Simulation summary

1. a Ge dangling bond (backed by two Ge and one O) near the interface of Al2O3 on Ge(001), 0.3 Å into the Ge from interface 2, the lower (001) face of Ge against Al2O3, total charge 0, reaction: Ge-H + H2O → Ge-OH + H2: r2SCAN + transition-state theory with a kT/h prefactor (remark: one path at one site in one model; not checked against measurements) log10 of the zero-point-energy-corrected forward reaction frequency in Hz (s⁻¹) at 125 °C -6.2, log10 of the zero-point-energy-corrected forward reaction frequency in Hz (s⁻¹) at 400 °C 1.8, log10(k$_{rev}$/s⁻¹) with zero-point energy correction at 125 °C 4.2, log10(k$_{rev}$/s⁻¹) with zero-point energy correction at 400 °C 8.0